## Y2O3, (001) film, about 13 Å thick, with Gd for the outermost Y
DFT (r2SCAN) results
largest spin moment on one atom: 6.851 μB